Simulation summary

AuHgNaS2 (#49) was studied in r2SCAN+rVV10, where its m_e* equals 0.48 m_e.
AsBr6LiNa2 (#146) was studied in r2SCAN+rVV10, where its m_e* equals 4.10 m_e.
Within r2SCAN+rVV10, AgCa2SbSe4 (#10) is found to have a m_e* of 0.29 m_e.
Within r2SCAN+rVV10, C10H5IO3 (#2) is found to have a m_e* of 8.70 m_e.
Within r2SCAN meta-GGA, H3In2O9P3 (#176) is found to have a m_e* of 1.00 m_e.
CoCs2H6Rb (#225) was studied in r2SCAN meta-GGA, where its m_e* equals 1.00 m_e.
Ga3Ge2O14Pb3Sb (#150) was studied in r2SCAN meta-GGA, where its m_e* equals 0.53 m_e.
Ag2Cd2Cl7Rb (#139) was studied in r2SCAN+rVV10, where its m_e* equals 0.45 m_e.